Simulation summary

Formula; System; Method; Remark; Standard reduction potential vs SHE [V]
the aqueous half-reaction [Ni(HO2)(H2O)5]²⁺ + e⁻ ⇌ [Ni(HO2)(H2O)5]⁺; ligand, in any protonation state: peroxide; r2SCAN-D4/SMD//B3LYP-D4 with no outer waters and a literature proton hydration energy; "the same calculation in ωB97M-V/SMD missed its lab check; the method's mean absolute error on like measurements is 0.26 V; a ligand is largely a radical, so the oxidation state is only formal"; 0.89
the aqueous half-reaction [Ce(NO3)(H2O)8]³⁺ + e⁻ ⇌ [Ce(NO3)(H2O)7]²⁺ + H2O; ligand, in any protonation state: nitrate; LC-ωPBE-D3(BJ)/SMD//B3LYP-D4 with no outer waters and a literature proton hydration energy; "the same calculation in ωB97M-V/SMD missed its lab check; the method's mean absolute error on like measurements is 0.44 V"; 3.34
aqueous half-reaction [WO₂F₃(OH)]²⁻ + H⁺ + e⁻ ⇌ [WOF₃(OH)₂]²⁻; -; LC-ωPBE-D3(BJ)/SMD//B3LYP-D4 with no outer waters; "the same calculation in ωB97M-V/SMD missed its lab check; the method's mean absolute error on like measurements is 0.44 V"; -0.40
the aqueous half-reaction [MoO2F(OH)(H2O)2] + e⁻ ⇌ [MoOF(OH)3(H2O)]⁻; -; ωB97M-V/SMD//B3LYP-D4 with no outer waters and a literature proton hydration energy; "this method missed its lab check; the method's mean absolute error on like measurements is 0.49 V"; 0.09
the aqueous half-reaction [VOF3(HF)(H2O)] + e⁻ ⇌ [VF4(OH)(H2O)]⁻; -; r2SCAN-D4/SMD//B3LYP-D4 with no outer waters and a literature proton hydration energy; "the same calculation in ωB97M-V/SMD missed its lab check; the method's mean absolute error on like measurements is 0.26 V"; 0.70